Computed values

When the gas-phase reaction InCl2(NHEt) → InHCl2 + HN=CHMe is calculated with PBE0-D3(BJ), the imaginary frequency of the transition state (absolute value) is 883 cm-1, the C···H separation in the TS structure for the bond undergoing scission is 1.618 Å, the In···N separation in the TS structure for the bond undergoing scission is 2.171 Å and the interatomic distance between indium and hydrogen in the transition state, for the bond that forms is 1.901 Å. We ran PBE0-D3(BJ) on the gas-phase reaction GaH2(NEtMe) → GaH + HNEtMe and found that its imaginary frequency of the transition state (absolute value) is 1368 cm-1, its Ga···H separation in the TS structure for the bond undergoing scission is 1.629 Å, its Ga···N separation in the TS structure for the bond undergoing scission is 2.007 Å and its interatomic distance between nitrogen and hydrogen in the transition state, for the bond that forms is 1.555 Å. We ran PBE0-D3(BJ) on the gas-phase reaction Al(dmap)Cl2 → Al(CH3)Cl2 + CH3N(CH3)CH2CHO (dmap: 1-dimethylamino-2-propoxide) and found that its magnitude of the imaginary frequency at the transition state is 318 cm-1, its d(C–C) at the saddle point for the bond being cleaved is 2.292 Å, its TS Al···O distance (bond cleavage) is 1.921 Å and its Al-C separation at the saddle point for the nascent bond is 2.078 Å. When the gas-phase reaction EtCpH → cyclo[C(CHCH3)CHCHCHCH] + H2 (EtCpH: 1-ethylcyclopentadiene) is calculated with PBE0-D3(BJ), the magnitude of the imaginary frequency at the transition state is 2584 cm-1, the shortest C-H distance in the transition state (breaking bond) is 1.546 Å, the longest C-H distance in the transition state (breaking bond) is 1.642 Å and the H–H distance of the newly forming bond in the transition structure is 0.969 Å. We ran PBE0-D3(BJ) on the gas-phase reaction Pb(NMe2)2 → PbH(NMe2) + MeN=CH2 and found that its imaginary frequency of the transition state (absolute value) is 730 cm-1, its C···H separation in the TS structure for the bond undergoing scission is 1.674 Å, its Pb···N separation in the TS structure for the bond undergoing scission is 2.487 Å and its interatomic distance between lead and hydrogen in the transition state, for the bond that forms is 1.980 Å. When the gas-phase reaction Zr(OMe)4 + HF → ZrF(OMe)3 + MeOH is calculated with PBE0-D3(BJ), the imaginary frequency of the transition state (absolute value) is 181 cm-1, the F···H separation in the TS structure for the bond undergoing scission is 1.071 Å, the Zr···O separation in the TS structure for the bond undergoing scission is 2.092 Å, the interatomic distance between oxygen and hydrogen in the transition state, for the bond that forms is 1.282 Å and the interatomic distance between zirconium and fluorine in the transition state, for the bond that forms is 2.357 Å. When the gas-phase reaction Pb(OtBu)2 → Pb(OH)(OtBu) + Me2C=CH2 is calculated with PBE0-D3(BJ), the imaginary frequency of the transition state (absolute value) is 1809 cm-1, the C···H separation in the TS structure for the bond undergoing scission is 1.358 Å, the O···C separation in the TS structure for the bond undergoing scission is 1.978 Å and the interatomic distance between oxygen and hydrogen in the transition state, for the bond that forms is 1.268 Å. When the gas-phase reaction W(NtBu)2(NMe2)2 + H2O → W(NtBu)2(NMe2)(OH) + HNMe2 is calculated with PBE0-D3(BJ), the imaginary frequency of the transition state (absolute value) is 786 cm-1, the O···H separation in the TS structure for the bond undergoing scission is 1.143 Å, the W···N separation in the TS structure for the bond undergoing scission is 2.169 Å, the interatomic distance between nitrogen and hydrogen in the transition state, for the bond that forms is 1.354 Å and the interatomic distance between tungsten and oxygen in the transition state, for the bond that forms is 2.281 Å. When the gas-phase reaction TeH(NEt2) → Te + HNEt2 is calculated with PBE0-D3(BJ), the imaginary frequency of the transition state (absolute value) is 1437 cm-1, the Te···H separation in the TS structure for the bond undergoing scission is 1.741 Å, the Te···N separation in the TS structure for the bond undergoing scission is 2.171 Å and the interatomic distance between nitrogen and hydrogen in the transition state, for the bond that forms is 1.542 Å. We ran PBE0-D3(BJ) on the gas-phase reaction Sb(OtBu)3 + H2O → Sb(OH)(OtBu)2 + tBuOH and found that its imaginary frequency of the transition state (absolute value) is 414 cm-1, its O···H separation in the TS structure for the bond undergoing scission is 1.344 Å, its Sb···O separation in the TS structure for the bond undergoing scission is 2.173 Å, its interatomic distance between oxygen and hydrogen in the transition state, for the bond that forms is 1.095 Å and its interatomic distance between antimony and oxygen in the transition state, for the bond that forms is 2.213 Å. We ran PBE0-D3(BJ) on the gas-phase reaction SiMe3(OEt) + NH3 → SiMe3(NH2) + EtOH and found that its imaginary frequency of the transition state (absolute value) is 656 cm-1, its N···H separation in the TS structure for the bond undergoing scission is 1.163 Å, its Si···O separation in the TS structure for the bond undergoing scission is 2.153 Å, its interatomic distance between oxygen and hydrogen in the transition state, for the bond that forms is 1.316 Å and its interatomic distance between silicon and nitrogen in the transition state, for the bond that forms is 1.892 Å. We ran PBE0-D3(BJ) on the gas-phase reaction Pb(OiPr)2 → PbH(OiPr) + Me2CO and found that its imaginary frequency of the transition state (absolute value) is 563 cm-1, its C···H separation in the TS structure for the bond undergoing scission is 1.782 Å, its Pb···O separation in the TS structure for the bond undergoing scission is 2.358 Å and its interatomic distance between lead and hydrogen in the transition state, for the bond that forms is 1.938 Å. When the gas-phase reaction BCl2(OEt) → BCl2(OH) + C2H4 is calculated with PBE0-D3(BJ), the imaginary frequency of the transition state (absolute value) is 1414 cm-1, the C···H separation in the TS structure for the bond undergoing scission is 1.284 Å, the O···C separation in the TS structure for the bond undergoing scission is 2.106 Å and the interatomic distance between oxygen and hydrogen in the transition state, for the bond that forms is 1.404 Å. We ran PBE0-D3(BJ) on the gas-phase reaction SnMe4 + NH3 → SnMe3(NH2) + CH4 and found that its imaginary frequency of the transition state (absolute value) is 1068 cm-1, its N···H separation in the TS structure for the bond undergoing scission is 1.173 Å, its Sn···C separation in the TS structure for the bond undergoing scission is 2.701 Å, its interatomic distance between carbon and hydrogen in the transition state, for the bond that forms is 1.571 Å and its interatomic distance between tin and nitrogen in the transition state, for the bond that forms is 2.209 Å. When the gas-phase reaction AsH3 + HF → AsH2F + H2 is calculated with PBE0-D3(BJ), the imaginary frequency of the transition state (absolute value) is 1387 cm-1, the F···H separation in the TS structure for the bond undergoing scission is 1.219 Å, the As···H separation in the TS structure for the bond undergoing scission is 1.898 Å, the R(H-H) at the transition state, bond formation is 0.950 Å and the interatomic distance between arsenic and fluorine in the transition state, for the bond that forms is 2.102 Å. When the gas-phase reaction B(OiPr)3 + H2S → B(OiPr)2(SH) + iPrOH is calculated with PBE0-D3(BJ), the imaginary frequency of the transition state (absolute value) is 632 cm-1, the S···H separation in the TS structure for the bond undergoing scission is 1.761 Å, the B···O separation in the TS structure for the bond undergoing scission is 1.520 Å, the interatomic distance between oxygen and hydrogen in the transition state, for the bond that forms is 1.111 Å and the interatomic distance between boron and sulfur in the transition state, for the bond that forms is 2.418 Å. When the gas-phase reaction GeH3(OiPr) → GeH4 + Me2CO is calculated with PBE0-D3(BJ), the imaginary frequency of the transition state (absolute value) is 832 cm-1, the C···H separation in the TS structure for the bond undergoing scission is 1.372 Å, the Ge···O separation in the TS structure for the bond undergoing scission is 2.157 Å and the interatomic distance between germanium and hydrogen in the transition state, for the bond that forms is 1.714 Å. When the gas-phase reaction GaI3 + HF → GaFI2 + HI is calculated with PBE0-D3(BJ), the imaginary frequency of the transition state (absolute value) is 422 cm-1, the F···H separation in the TS structure for the bond undergoing scission is 1.466 Å, the Ga···I separation in the TS structure for the bond undergoing scission is 2.848 Å, the interatomic distance between iodine and hydrogen in the transition state, for the bond that forms is 1.722 Å and the interatomic distance between gallium and fluorine in the transition state, for the bond that forms is 1.839 Å. When the gas-phase reaction Li(NMe2) → LiH + MeN=CH2 is calculated with PBE0-D3(BJ), the imaginary frequency of the transition state (absolute value) is 209 cm-1, the C···H separation in the TS structure for the bond undergoing scission is 2.523 Å, the Li···N separation in the TS structure for the bond undergoing scission is 1.974 Å and the interatomic distance between lithium and hydrogen in the transition state, for the bond that forms is 1.642 Å. When the gas-phase reaction AsH2Et → AsH3 + C2H4 is calculated with PBE0-D3(BJ), the imaginary frequency of the transition state (absolute value) is 1111 cm-1, the C···H separation in the TS structure for the bond undergoing scission is 1.353 Å, the As···C separation in the TS structure for the bond undergoing scission is 2.687 Å and the interatomic distance between arsenic and hydrogen in the transition state, for the bond that forms is 1.798 Å. When the gas-phase reaction NbEt5 + H2O → NbEt4(OH) + C2H6 is calculated with PBE0-D3(BJ), the imaginary frequency of the transition state (absolute value) is 1174 cm-1, the O···H separation in the TS structure for the bond undergoing scission is 1.206 Å, the Nb···C separation in the TS structure for the bond undergoing scission is 2.428 Å, the interatomic distance between carbon and hydrogen in the transition state, for the bond that forms is 1.402 Å and the interatomic distance between niobium and oxygen in the transition state, for the bond that forms is 2.230 Å. When the gas-phase reaction Ti(NEtMe)4 + H2S → Ti(NEtMe)3(SH) + HNEtMe is calculated with PBE0-D3(BJ), the imaginary frequency of the transition state (absolute value) is 782 cm-1, the S···H separation in the TS structure for the bond undergoing scission is 1.589 Å, the Ti···N separation in the TS structure for the bond undergoing scission is 2.041 Å, the interatomic distance between nitrogen and hydrogen in the transition state, for the bond that forms is 1.366 Å and the interatomic distance between titanium and sulfur in the transition state, for the bond that forms is 3.882 Å. When the gas-phase reaction InH2Cl → InH + HCl is calculated with PBE0-D3(BJ), the imaginary frequency of the transition state (absolute value) is 973 cm-1, the In···H separation in the TS structure for the bond undergoing scission is 1.782 Å, the In···Cl separation in the TS structure for the bond undergoing scission is 2.733 Å and the interatomic distance between chlorine and hydrogen in the transition state, for the bond that forms is 1.734 Å. When the gas-phase reaction Al(iPr)3 + NH3 → Al(iPr)2(NH2) + C3H8 is calculated with PBE0-D3(BJ), the imaginary frequency of the transition state (absolute value) is 1427 cm-1, the N···H separation in the TS structure for the bond undergoing scission is 1.304 Å, the Al···C separation in the TS structure for the bond undergoing scission is 2.179 Å, the interatomic distance between carbon and hydrogen in the transition state, for the bond that forms is 1.460 Å and the interatomic distance between aluminum and nitrogen in the transition state, for the bond that forms is 1.931 Å.